DFT results

Task: estimate the DFT (r2SCAN) result for PtAs in P21/c, No. 14.
Answer: magnetization M 0.00 μB per atom

Q: What does r2SCAN+rVV10 give for MgZn2Te3 in Imm2, No. 44?
A: The magnetization M is 0.00 μB per atom.